Simulation summary

Compound; Symmetry; System; Theory; Result
LiScTaS₄; P2/m, No. 10; -; PBEsol; mean distance from the Ta site to its 6 nearest neighbours 2.468 Å
CsAgF₂; R3̄m, No. 166; -; PBE; volume 20.9 Å³/atom
NbVReWS₈; Pmm2, No. 25; -; LDA; volume 16.7 Å³/atom
ZnTe; -; +2.4% biaxial strain in the (001) plane; LDA; energy relative to the unstrained cell 5.707 meV/atom